Compound  Case  Theory  Remark  Result
bare Cu$_2$O (111) substrate  Si atom (bonded to 3 C and Cl) of intact adsorbed SiMe3Cl, adsorbed at a surface density of 0.81 × 10¹⁴ per cm²  r2SCAN ΔSCF on r2SCAN+rVV10 geometries  not checked against measurements; another termination may be more stable; the surface is metastable, as it has a lower form; includes a rearrangement of the slab; at best metastable, as a reacted form is lower  initial-state part of the Si 2p3/2 shift relative to Si bonded to 3 C and Cl in gaseous SiMe3Cl 1.42 eV
hydroxylated monoclinic ZrO$_2$(001) surface with a bridging OH density of 7.5 nm⁻²  reaction O-Hf(C5H5)(NMe2)2* + H2O → O-Hf(C5H5)(NMe2)(OH)* + HNMe2 (co-reactant's ligand exchange; following O-H* + HfCp(NMe2)3 → O-Hf(C5H5)(NMe2)2* + HNMe2; the grafted Hf is bonded to two O and one OH of the surface), lateral cell area of 1.07 nm²  r2SCAN+rVV10  this method missed its lab check on barriers; a higher saddle may lie on the way; the barrier may be largely the molecule's release from another site; the saddle may be that of another motion  surface reaction barrier from the adsorbed reactant, E$_{act}$ 1.06 eV; saddle-point energy relative to the separated reactants 0.10 eV; reverse barrier from the adsorbed products 0.80 eV
Br-doped InGaZnO$_4$ (R3m, 6.25% of O sites substituted, 3.1×10²¹ cm⁻³)  Ga/Zn layer-ordered crystal, charge-neutral dopants repeated periodically, Ga_1Zn_3-coordinated site of symmetry 3m, cell at the pristine-host r2SCAN lattice, spin-orbit omitted  LAK on r2SCAN geometries  the same calculation in HSE06 missed its lab check; the structure may be peculiar to so small a cell; the Fermi level is uncertain  Fermi level position above the VBM 3.980 eV; shift of the absorption edge to higher energy 2.007 eV
substitutional I at the Si site 5.1 Å below the Si/Ti-terminated Ti$_5$Si$_3$(0001) surface  -  BEEF-vdW on rescaled rev-vdW-DF2 geometries  the same calculation in rev-vdW-DF2 missed its lab check on pure metals; run without spin, though it may be magnetic  incorporation energy of I in place of Si (I supplied by gaseous HI minus ½ H$_2$, displaced atom going to crystalline Si) 2.71 eV
splitting of surface-bound WOCl$_4$ into adsorbed WOCl$_3$ and one chlorine adatom on the silicon-terminated (112) face of tetragonal WSi$_2$ precovered with 12.1 oxygen atoms per square nanometer  lateral cell area: 1.24 nm²  rev-vdW-DF2  this method missed its lab check on clean surfaces' barriers; the barrier may be far too high, as the path may not begin at the reactant's lowest pose; the surface itself rearranges; the layer rearranges into a higher form than its reference, and a lower one may exist; may include a further rebuilding of the surface; a lower path, on which other bonds change too, may exist; it binds differently on the clean surface; the clean surface's value is doubtful  ΔE$_{TS}$ relative to the clean surface (gas-phase reference for both) 2.20 eV
α-cristobalite SiO$_2$(101) surface with 4.9 single silanol groups per nm²  loss peak (mostly the O-H stretch of weakly hydrogen-bonded OH bonded to Si; the higher in wavenumber of 2 such) in the infrared difference spectrum (after less before, reacting groups only, field normal to the surface, 20 cm-1 line width) of the step O-HfBr3* + NH3 → O-HfBr2(NH2)* + HBr (earlier: HfBr4 binds at O-H and loses Br as HBr), A$_{cell}$ = 1.6 nm²  r2SCAN+rVV10  not checked against measurements; the product may have lower forms  loss of infrared intensity per cell, expressed as that of a single line of equal height 2.5 km/mol
rock salt GaN with Be on 16.7% of the cation sites and Ti on 16.7% of the cation sites  stress-free, one quasi-random Ga32Be8Ti8N48 cell  r2SCAN+rVV10  this method missed its lab check  relative energy (wurtzite phase = 0) 614.8 meV per formula unit
Si(110):H (1 H per topmost Si)  ordered monolayer of the alkene C8H8 (Si-H* + R-CH=CH2 → Si-CH2CH2R*, R = phenyl), grafting density 3.19 molecules/nm², 2 per simulation cell  rev-vdW-DF2  -  average number of bonds to the surface 1 per molecule; mean bonding distance between carbon in the molecule and silicon in the surface 1.92 Å
SiO$_2$ film on (11$\bar{2}$0)-oriented 4H-SiC  C atom (bonded to 3 Si at 1.77 to 1.79 Å; 2.1 Å from the defect's centre; 2.0 Å into the 4H-SiC from the interface) at a Si vacancy (charge -2; spin moment 2 μB; 3.8 Å into the 4H-SiC from the interface) in a stack  PBEsol ΔSCF on HSE06 geometries  atoms' shifts narrowly missed their lab check; one small model of the interface; the mean of any spin-split line  E$_B$(C 1s) − ⟨E$_B$⟩(C 1s inside defect-free 4H-SiC) -2.39 eV
amorphous ternary oxide containing indium and zinc in a mole ratio of 5 to 1  O atom (bonded to 3 In and 1 Zn; 3.74 Å from the defect) at interstitial H (charge -1; as H on metal; nearest metals In at 1.8 Å, Zn at 1.9 Å, In at 2.8 Å, Zn at 2.9 Å and In at 2.9 Å)  r²SCAN  such values missed their lab check; a learned potential made the glass; usually not the lowest form at this charge  ¹⁷O quadrupolar coupling constant C_Q -1.79 MHz; quadrupolar asymmetry 0.27
HCOOH* → HCOO* + H* on Ru(10$\bar{1}$5) precovered with 0.6 cymene nm⁻²  1.69 nm² cell, cymene: p-cymene  rev-vdW-DF2  this method missed its lab check on clean surfaces' barriers; the search may have missed a lower arrangement of the layer; the clean surface's value is doubtful; the clean surface's cell may differ in width  ΔE$_{TS}$ relative to the clean surface (gas-phase reference for both) -0.01 eV
c-In$_2$O$_3$  Te replacing O (TeO), μ$_{tot}$(q = +5) = 1 μB, μ$_{tot}$(q = +4) = 0 μB  HISS  one charge is never the lowest (negative U); it has rearranged away from the named sites; an unsure charge correction  total mass-weighted distortion ΔQ (+5/+4) 3.26 amu^½ Å; ΔR$_{max}$ between charge states +5 and +4 0.22 Å
Si$_2$N$_2$O with an amorphous structure  reaction Si-N + H2S → Si-SH + H-N of one molecule with one Si-N bond, one representative bond, length 1.73 Å, reacting Si center with 1 O and 3 N neighbors, departing N with 3 Si at 108° and 111° relative to the bond  r2SCAN on r2SCAN+rVV10 geometries  not checked against measurements; a learned potential made the glass  energy of the pre-reaction complex relative to the gas-phase molecule and the bare glass 0.48 eV
amorphous ternary oxide containing gallium and zinc in a mole ratio of 2 to 1  Zn atom (bonded to 5 O; to 6 O without the defect; 2.34 Å from the defect) at an O vacancy (charge 0; the missing O was bonded to 2 Ga and 1 Zn; nearest metals Ga at 1.5 Å, Ga at 1.5 Å, Zn at 2.3 Å, Ga at 2.9 Å and Ga at 3.3 Å)  r²SCAN  such values missed their lab check; a learned potential made the glass  ⁶⁷Zn quadrupole coupling C_Q (eQV_zz/h) 14.9 MHz; quadrupolar asymmetry 0.40
CuCl$_2$ (001)  reaction Cu(SMe2)* + SMe2(g) → Cu(SMe2)2* at a top Cu atom (originally bonded to 4 Cl), A = 1.67 nm² per surface cell  HSE06-D3(BJ)//r2SCAN+rVV10  not checked against measurements; a lower magnetic state may exist; a state may be metastable; its electronic state is in doubt  ligand uptake energy (negative = exothermic) -0.45 eV
bilayer of GaSe-type GaInS2 (S-In-Ga-S from the bottom) on SnSe2 sliding from AbC AbbA to AbC BccB stacking  atomic planes listed from the bottom, A/B/C for anions, layers strained to share one in-plane unit cell  optB86b-vdW  not checked against measurements  lattice constant a 3.774 Å; change in the electrostatic potential step (top vacuum minus bottom vacuum) 4.6 mV; half the magnitude of the change in 2D out-of-plane polarization on switching 0.021 pC/m
Ti(NH$_2$)$_3$-NHTi(NH$_2$)$_3$ in water  prior to attack on the bond marked by the dash  ωB97M-V/SMD//B3LYP-D4  -  WBI of the Ti–N bond to the leaving group 1.61; q$_{IAO}$(central Ti) 1.23 e; IAO atomic charge on the departing N atom -0.86 e; energy of the highest occupied molecular orbital -8.664 eV; E$_{LUMO}$ (possibly a diffuse state) 0.564 eV
an adlayer of Me-amd on Al-terminated Ni2Al3(10-11)  1.21 nm² cell, Me-amd: N,N'-dimethylacetamidinate  rev-vdW-DF2  -  Φ(θ = 0.8 nm⁻²) 2.98 eV; Bader net charge per adsorbed species (mean) at 0.8/nm² -0.98 e; Φ(θ = 1.7 nm⁻²) 2.41 eV; Bader net charge per adsorbed species (mean) at 1.7/nm² -1.00 e; Φ(θ = 2.5 nm⁻²) 2.07 eV; Bader net charge per adsorbed species (mean) at 2.5/nm² -1.01 e
diamond (C)  C-Sn pair ($\mathrm{C_{i}}$–$\mathrm{Sn_{C}}$), ground-state configuration in each charge state  HSE06  depends on the cell's size; the spin is unsure  defect relaxation volume for q = 0 26.6 Å³; biaxial strain coefficient of the defect formation energy ((001) plane, tensile positive), lowest value over all orientations, charge state 0 -1569 meV/%; maximum dE_f/dε over defect orientations for biaxial tensile strain in the (001) plane, charge state 0 -982 meV/%; dE_f/dε for uniaxial stress ∥ [110] (ε > 0 in tension, q = 0, min. over orientations) -851 meV/%; highest slope of formation energy vs. tensile strain among defect orientations, uniaxial stress along [110], charge 0 -454 meV/%
gaseous WCl5(NEt2)  name: pentachloro(diethylamido)tungsten  ωB97X-D3(BJ)  -  energy of zero-point vibrations 4.031 eV
fluorinated ZnO(10$\bar{1}$0) surface of wurtzite, 11.9 F per nm²  surface Zn atom (bonded to 2 O and F, and to F of the adsorbate; 2.6 Å below the adsorbate-free surface's top heavy atom) beside reacted MoF6 (split into F5MoO (with O from the slab, on Zn) and F (on Zn)), adsorbed at a surface density of 0.75 × 10¹⁴ per cm²  r2SCAN+rVV10  the surface is metastable, as it has a lower form; other products may be lower  distance from Zn to its nearest bonded O neighbour 1.88 Å; max. Zn-O bond distance 2.00 Å; length of the Zn–F bond 2.01 Å; Zn(surface)-F(adsorbate) bond distance 2.00 Å
ZnF$_2$ (110)  ligand transfer F* + AlCl(CH3)2 → Cl* + AlF(CH3)2, which hands Cl to a top Zn atom (originally bonded to 5 F; already with 1 Cl in place of as many F), A = 1.65 nm² per surface cell  r2SCAN+rVV10  this method missed its lab check on barriers; a higher saddle may lie on the way; a lower path may exist; other bonds change too  activation barrier from the start of the path 0.37 eV; transition-state energy vs. reactants at infinite separation -1.87 eV; reverse barrier from the adsorbed products 0.04 eV
hydroxylated α-Al$_2$O$_3$(0001) (15.3 bridging OH/nm²)  band of the antisymmetric N-C stretch of CH3 bonded to N (mixed with the bend of OH bonded to two Al; rock of CH3 bonded to N; one mode per cell) at the reacting site before the step O-H* + O-SiMe2(NMe2)* → (O)2SiMe2* + HNMe2 (earlier: SiMe2(NMe2)2 binds at O-H and loses NMe2 as HNMe2), A$_{cell}$ = 1.4 nm²  r2SCAN+rVV10  not checked against measurements  I$_{IR}$ per cell (E ⊥ surface) 0.1 km/mol
initially bare Mo(100), then modified (added F: 7.6 per nm²)  recoil ejection of MoF from the surface, kick along the outward normal to the group MoF as a whole with ligands that it shared with its neighbours, which has 9 Mo-Mo, 1 Mo-F and 1 F-Mo bonds to the surface and whose Mo lies 1.52 Å below the highest atom, 0.79 nm² cell at 0 K  r2SCAN+rVV10 on r2SCAN geometries  the same calculation in r2SCAN missed its lab check on differences between elements' cohesive energies  frozen-geometry removal energy E$_{rem}$ of neutral MoF 8.28 eV